{"compound": "AgAuCl4", "space_group": "C2/c, no. 15", "method": "r2SCAN+rVV10 and r2SCAN", "frequency of the strongest IR mode [1/cm]": 343, "intensity of the strongest IR band [km/mol]": 76.5, "sum of infrared (IR) band intensities [km/mol]": 297, "maximum polar-mode LO frequency ω_LO [1/cm]": 350}
{"compound": "skutterudite As3Ir", "method": "r2SCAN", "frequency of the strongest IR mode [1/cm]": 194, "intensity of the strongest IR band [km/mol]": 460, "sum of infrared (IR) band intensities [km/mol]": 757, "maximum polar-mode LO frequency ω_LO [1/cm]": 289}
{"compound": "Sr-hardystonite (O7Si2Sr2Zn)", "method": "r2SCAN", "frequency of the strongest IR mode [1/cm]": 900, "intensity of the strongest IR band [km/mol]": 1481, "sum of infrared (IR) band intensities [km/mol]": 6827, "maximum polar-mode LO frequency ω_LO [1/cm]": 1072}
{"compound": "S4SeZn5", "space_group": "I-4m2, no. 119", "method": "r2SCAN", "frequency of the strongest IR mode [1/cm]": 273, "intensity of the strongest IR band [km/mol]": 1401, "sum of infrared (IR) band intensities [km/mol]": 2547, "maximum polar-mode LO frequency ω_LO [1/cm]": 335}
{"compound": "Ca2O4Sn", "space_group": "Pbam, no. 55", "method": "r2SCAN", "frequency of the strongest IR mode [1/cm]": 345, "intensity of the strongest IR band [km/mol]": 1634, "sum of infrared (IR) band intensities [km/mol]": 4567, "maximum polar-mode LO frequency ω_LO [1/cm]": 654}
{"compound": "GeIn2NiO6", "space_group": "R3, no. 146", "method": "r2SCAN+U and HSE06", "frequency of the strongest IR mode [1/cm]": 461, "intensity of the strongest IR band [km/mol]": 2357, "sum of infrared (IR) band intensities [km/mol]": 6875, "maximum polar-mode LO frequency ω_LO [1/cm]": 678}
{"compound": "AsCoS", "space_group": "Pca2_1, no. 29", "method": "r2SCAN", "frequency of the strongest IR mode [1/cm]": 298, "intensity of the strongest IR band [km/mol]": 129, "sum of infrared (IR) band intensities [km/mol]": 871, "maximum polar-mode LO frequency ω_LO [1/cm]": 407}
{"compound": "BiLuO3", "space_group": "Pnma, no. 62", "method": "r2SCAN", "frequency of the strongest IR mode [1/cm]": 324, "intensity of the strongest IR band [km/mol]": 968, "sum of infrared (IR) band intensities [km/mol]": 4911, "maximum polar-mode LO frequency ω_LO [1/cm]": 595}
{"compound": "Br2O5Sb4", "space_group": "P2_1/c, no. 14", "method": "r2SCAN", "frequency of the strongest IR mode [1/cm]": 455, "intensity of the strongest IR band [km/mol]": 2329, "sum of infrared (IR) band intensities [km/mol]": 10390, "maximum polar-mode LO frequency ω_LO [1/cm]": 857}
{"compound": "cubic BP", "method": "r2SCAN", "frequency of the strongest IR mode [1/cm]": 819, "intensity of the strongest IR band [km/mol]": 77.9, "sum of infrared (IR) band intensities [km/mol]": 77.9, "maximum polar-mode LO frequency ω_LO [1/cm]": 823, "observed": "zone-centre LO phonon = 103.4 meV (zincblende, 300 K, Raman)"}
{"compound": "Al2CaS4", "space_group": "Cccm, no. 66", "method": "r2SCAN", "frequency of the strongest IR mode [1/cm]": 395, "intensity of the strongest IR band [km/mol]": 877, "sum of infrared (IR) band intensities [km/mol]": 3248, "maximum polar-mode LO frequency ω_LO [1/cm]": 523}
{"compound": "BiMgO3", "space_group": "R-3, no. 148", "method": "r2SCAN", "frequency of the strongest IR mode [1/cm]": 371, "intensity of the strongest IR band [km/mol]": 1501, "sum of infrared (IR) band intensities [km/mol]": 4589, "maximum polar-mode LO frequency ω_LO [1/cm]": 632}
{"compound": "AgAsO3", "space_group": "C2/m, no. 12", "method": "r2SCAN", "frequency of the strongest IR mode [1/cm]": 508, "intensity of the strongest IR band [km/mol]": 735, "sum of infrared (IR) band intensities [km/mol]": 2995, "maximum polar-mode LO frequency ω_LO [1/cm]": 735}
{"compound": "AlF6InV", "space_group": "P312, no. 149", "method": "r2SCAN+U and HSE06", "frequency of the strongest IR mode [1/cm]": 568, "intensity of the strongest IR band [km/mol]": 855, "sum of infrared (IR) band intensities [km/mol]": 2619, "maximum polar-mode LO frequency ω_LO [1/cm]": 641}
{"compound": "CrPSSe3", "space_group": "C2/m, no. 12", "method": "r2SCAN+rVV10 and PBEsol+U", "frequency of the strongest IR mode [1/cm]": 405, "intensity of the strongest IR band [km/mol]": 496, "sum of infrared (IR) band intensities [km/mol]": 1434, "maximum polar-mode LO frequency ω_LO [1/cm]": 504}
{"compound": "Cs2Hg3S4", "space_group": "Ibam, no. 72", "method": "r2SCAN+rVV10 and r2SCAN", "frequency of the strongest IR mode [1/cm]": 104, "intensity of the strongest IR band [km/mol]": 389, "sum of infrared (IR) band intensities [km/mol]": 1858, "maximum polar-mode LO frequency ω_LO [1/cm]": 360}